DFT results

- the reaction Co(EtCp)2* → Co(EtCp)* + (EtCp)* on Si-terminated CoSi2(111) precovered with 4.7 I per nm², 1.49 nm² cell: harmonic transition-state theory on RPBE//rev-vdW-DF2 (remark: includes a transfer of charge that depends on the cell, and is probably overstated; DFT didn't follow the whole path; may be too fast, as any rise to the separated fragments isn't counted) lg(k_fwd/s⁻¹) at 200 °C -16.4, lg(k_fwd/s⁻¹) at 300 °C -11.1, lg(k_fwd/s⁻¹) at 400 °C -7.4
- elementary step cyclo[C(CH2)CCCHCH(O)]* + O* -> cyclo[C(CH)CCCHCH(O)]* + OH* on the Ir(100) surface: harmonic transition-state theory on RPBE//rev-vdW-DF2 log10 of the forward rate constant in site⁻¹ s⁻¹ at 200 °C and unit coverages -0.9, log10 of the forward rate constant in site⁻¹ s⁻¹ at 300 °C and unit coverages 1.5, log10 of the forward rate constant in site⁻¹ s⁻¹ at 400 °C and unit coverages 3.1, log10 of the site-normalized backward rate constant in s⁻¹ at unit coverages, 300 °C 4.4
- the reaction SiH3CH3* → CH3* + SiH3* on Si-terminated tetragonal MoSi2(112) precovered with 12.1 O per nm², 1.24 nm² cell: harmonic transition-state theory on optB88-vdW//rev-vdW-DF2 (remark: the same calculation in rev-vdW-DF2 missed its lab check on clean surfaces' barriers; the surface itself rearranges; the layer has a lower arrangement that the search missed; may include a further rebuilding of the surface; only an estimate, as no saddle converged) lg(k_fwd/s⁻¹) at 200 °C -4.6, lg(k_fwd/s⁻¹) at 300 °C -2.0, lg(k_fwd/s⁻¹) at 400 °C -0.1
- elementary step RhCl(PF3)2* → RhCl(PF3)* + PF3* on Rh(111) at an Zn precoverage of 15.9 nm⁻², 1.57 nm² cell: harmonic transition-state theory on RPBE//rev-vdW-DF2 (remark: it may split as it lands; no saddle was found on the path; may be too fast, as any rise to the separated fragments isn't counted) lg(k_fwd/s⁻¹) at 200 °C 4.6, lg(k_fwd/s⁻¹) at 300 °C 6.5, lg(k_fwd/s⁻¹) at 400 °C 7.9
- reaction MoH2(EtCp)2* → MoH2(EtCp)* + (EtCp)* on Mo(110) precovered with 9.1 H per nm², 1.75 nm² cell: harmonic transition-state theory on RPBE//rev-vdW-DF2 (remark: an adsorbate's ring lies on the surface, and has nearly left its metal; only an estimate, as no saddle converged; may be too fast, as any rise to the separated fragments isn't counted) lg(k_fwd/s⁻¹) at 200 °C 7.6, lg(k_fwd/s⁻¹) at 300 °C 8.5, lg(k_fwd/s⁻¹) at 400 °C 9.2
- the reaction Ru(tmm)(CO)3* → Ru(tmm)(CO)2* + CO* on Ru(10-15) precovered with 2.4 tmm per nm², 1.69 nm² cell, tmm: trimethylenemethane: harmonic transition-state theory on rev-vdW-DF2 (remark: this method missed its lab check on clean surfaces' barriers; a ligand is bound by another atom than usual; may be too fast, as any rise to the separated fragments isn't counted) lg(k_fwd/s⁻¹) at 200 °C 12.4, lg(k_fwd/s⁻¹) at 300 °C 12.5, lg(k_fwd/s⁻¹) at 400 °C 12.6
- surface reaction Ti(CH3)Cl_ads → Ti(CH3)_ads + Cl_ads on C54-type TiSi2(131) terminated by both Si and Ti atoms (axis convention a < b < c): harmonic transition-state theory on rev-vdW-DF2 (remark: this method missed its lab check on barriers) lg(k_fwd/s⁻¹) at 200 °C -1.0, lg(k_fwd/s⁻¹) at 300 °C 1.4, lg(k_fwd/s⁻¹) at 400 °C 3.1, log10 of the site-normalized backward rate constant in s⁻¹ at unit coverages, 300 °C 9.8
- cleavage of the ring–SiI bond in cyclo[CH(SiI)CHCHCHCH]*, giving (Cp)* and SiI*, on the (010) face of NiSi terminated by Ni/Si (axes b < a < c): harmonic transition-state theory on RPBE//rev-vdW-DF2 lg(k_fwd/s⁻¹) at 200 °C 8.0, lg(k_fwd/s⁻¹) at 300 °C 9.0, lg(k_fwd/s⁻¹) at 400 °C 9.7, log10 of the site-normalized backward rate constant in s⁻¹ at unit coverages, 300 °C 4.9